{"formula": "polar orthorhombic (Pca21) Hf0.5Zr0.5O2 with Sm on 6.25% of the cation sites and compensating vacancies on 1.56% of the O sites", "case": "stress-free, Hf15Zr15Sm2O63 SQS supercell, one configuration", "xc": "r2SCAN+rVV10", "cell volume divided by the number of cation sites [Å^3]": 34.00, "mean polar off-site displacement of the anion sublattice from fluorite [Å]": 0.275}
{"formula": "HfO2 with vanadium on 12.5% of its cation sites and charge-compensating vacancies on 3.12% of its cation sites, in the polar orthorhombic Pca2_1 phase", "case": "0 GPa, one Hf27V4O64 quasirandom supercell, spatially uniform +P to −P switching, tetragonal pathway", "xc": "r2SCAN+rVV10", "remark": "the tetragonal structure is distorted", "volume per cation site (TS) [Å^3]": 33.44, "calculated energy band gap (at the transition state) [eV]": 2.14}
{"formula": "AlN (wurtzite), Mg content 8.33% and Ti content 8.33% of cation sites", "case": "(0001) film, -1% biaxial strain, one Al40Mg4Ti4N48 SQS", "xc": "r2SCAN+rVV10", "cell volume divided by the number of cation sites [Å^3]": 21.08, "axial ratio c/a": 1.610, "⟨u⟩": 0.3816, "mean in-plane stress (tensile positive) [GPa]": -4.4}
{"formula": "Ga,F-codoped polar orthorhombic ZrO2 (Pca2₁) with Ga on 6.25% of cation sites and F on 3.12% of anion sites", "case": "zero stress, single Zr30Ga2O62F2 SQS, lowest-energy unconstrained switching path found, 32 f.u. reversed", "xc": "r2SCAN+rVV10", "volume per cation site (TS) [Å^3]": 34.01, "calculated energy band gap (at the transition state) [eV]": 4.46}
{"formula": "hafnium-doped wurtzite Al0.75Sc0.25N (18.8% of the cation sites) with 6.25% compensating cation vacancies", "case": "stress-free, Al24Sc12Hf9N48 SQS supercell, one configuration", "xc": "r2SCAN+rVV10", "cell volume divided by the number of cation sites [Å^3]": 23.46, "axial ratio c/a": 1.348, "⟨u⟩": 0.4531}
{"formula": "zinc and vanadium co-doped zinc blende AlN, 33.3 at.% Zn and 16.7 at.% V on the cation sublattice", "case": "stress-free, Al24Zn16V8N48 SQS supercell, one configuration", "xc": "r2SCAN+rVV10", "cell volume divided by the number of cation sites [Å^3]": 21.96}
{"formula": "polar orthorhombic (Pca21) ZrO2 with Ba on 6.25% of the cation sites and compensating vacancies on 3.12% of the O sites", "case": "(111) film, -2% biaxial strain, one Zr30Ba2O62 SQS", "xc": "r2SCAN+rVV10", "cell volume divided by the number of cation sites [Å^3]": 33.76, "mean polar off-site displacement of the anion sublattice from fluorite [Å]": 0.313, "mean in-plane stress (tensile positive) [GPa]": -7.5}
{"formula": "tetragonal (P42/nmc) HfO2:Ba with Ba at a cation-site fraction of 3.12% and compensating V_O at an O-site fraction of 1.56%", "case": "+3% biaxial strain relative to the polar phase's (111) plane, lowest-energy orientation for this phase, one Hf31BaO63 SQS cell", "xc": "r2SCAN+rVV10", "remark": "the tetragonal cell is distorted, and is tetragonal only on average", "cell volume divided by the number of cation sites [Å^3]": 34.34, "mean in-plane stress (tensile positive) [GPa]": 4.0}